Simulation summary

Within GGA-PBEsol, the (0001) surface of hcp elemental silver (12.0 Å film) (remark: doubtful: it includes the strain energy of another functional's geometry) is found to have a surface energy per unit area of 1.00 J m⁻². Measurements on Ag (Fm-3m) find a mean surface energy of 1.14 J/m².
Pd2PtNi3Ge2Si in Pm was studied in GGA-PBEsol, where its cell volume per atom equals 13.2 Å^3/atom.
Within HSE06@PBE, a 2D sheet of Mo₂S₃Se in P2/m (2 layers) is found to have an EA of 4.09 eV.
The (0 1 0) surface of Ga₂Zr in Cmmm (6.5 Å film) was studied in vdW-DF-C09 (remark: doubtful: it includes the strain energy of another functional's geometry), where its surface energy per unit area equals 1.55 J m⁻².